Calculated properties

r2SCAN+rVV10 run on NaLiF2 (P-4m2) finished: lowest optical vibration at Γ = 154 cm⁻¹, highest vibration at Γ, with the longitudinal shift = 585 cm⁻¹
r2SCAN+rVV10 run on Ag4Te5Se3 (P-3m1) finished: energy of formation = 0.00 eV per atom
r2SCAN+rVV10 run on CsRbLiAlH6 (F-43m) finished: volume = 13.9 Å³ per atom
HSE06 run on Ca2Sn3Te5 (I4/mmm) finished: calculated least direct gap = 0.77 eV
an optimally tuned hybrid (PBE-based, with a spin-orbit correction) run on defect chalcopyrite CdIn2Te4 (I-4) finished: calculated excess of the least direct gap over the band gap, by the optimally tuned hybrid = 0.00 eV
r²SCAN run on NaB2AsO6 (R-3) finished: density = 3.68 g/cm³, energy above competing phases = 28 meV/atom, cohesive energy = 5.42 eV/atom
r²SCAN run on CeRh (Cmcm) finished: volume = 21.6 Å³ per atom
r²SCAN run on c-Na3PS4 finished: energy of formation = -1.05 eV per atom
r²SCAN run on SbOBr (P21/m) finished: density = 4.58 g/cm³, energy above competing phases = 19 meV/atom, cohesive energy = 3.34 eV/atom
r²SCAN run on NaMgF3 (R3c) (remark: without LO-TO splitting) finished: top optical phonon = 508 cm⁻¹
HSE06 run on Zn2SiS4 (I-4) finished: volume = 20.4 Å³ per atom
r²SCAN run on SrCoSn3 (I4mm) finished: volume = 24.2 Å³ per atom
an independent-particle absorption spectrum (r2SCAN+D4, shifted to HSE06's gap) run on GaTeCl (Pca21) (remark: by direct transitions alone, 0.14 eV above the indirect gap) finished: photon energy at which absorption reaches 1 per μm = 3.49 eV
r²SCAN run on Zn4O(BO3)2 (P1) finished: net moment = 0.00 μB per atom
r²SCAN run on CaHf(BO3)2 (R-3) finished: volume = 11.2 Å³ per atom
HSE06, on the structure from r2SCAN run on CsClO2 (Cmcm) finished: electronic permittivity in HSE06 = 2.43
vdW-DF-cx run on Hg3Ga2Te5Cl2 (Amm2) finished: density = 6.34 g/cm³
r²SCAN run on Ti4AlGeN2 (P-6m2) finished: volume = 12.9 Å³ per atom
r2SCAN+rVV10 run on matlockite (PbClF) (P4/nmm) finished: density = 7.24 g/cm³, energy above competing phases = -47 meV/atom, cohesive energy = 3.86 eV/atom [measured: density = 7.05 g/cm³ (tetragonal, 298 K)]
HSE06 run on BaCN2 (R-3m) finished: calculated least direct gap = 5.06 eV, density = 3.60 g/cm³, energy above competing phases = -491 meV/atom [measured: BaCN2 (orthorhombic, Pn21a or Pnma): density = 3.11 g/cm³ (single crystal, X-ray density, X-ray diffraction)]
r²SCAN run on ZrGeSi (Cmcm) finished: resistivity at 300 K = 20.5 μΩ cm
phonons alone in PBEsol, at 300 K run on BaCu2Ga (R-3m) finished: mean free path of electrons at 300 K = 6.0 nm
HSE06 run on BeNF7 (Cmc21) finished: calculated band gap = 5.28 eV
r²SCAN run on NaMgPb (P-62m) finished: volume = 26.0 Å³ per atom